Calculated properties

Calculations on La$_{2}$NiIr (Amm2) with r2SCAN yield a mean interband ε2 from 800 to 2500 nm of 25.